[PET-MAD-S 1.6 (machine-learned potential)] orthorhombic TaNbRu3 in Cmcm: lowest optical phonon at the zone centre (negative if imaginary) = 83.46 cm⁻¹
[DFT-PBEsol] tetragonal BaSrSn2N4 in I-4, under uniaxial strain of +1% in the [110] direction: lowest optical phonon at the zone centre (negative if imaginary) = 105.3 cm⁻¹
[DFT-PBEsol] hexagonal calcium dihydride, starting from the Cmcm structure: lowest optical phonon at the zone centre (negative if imaginary) = 162.5 cm⁻¹
[DFT (r2SCAN)] trigonal Ga2Al2P3Bi in P3m1: lowest optical phonon at the zone centre (negative if imaginary) = 39.22 cm⁻¹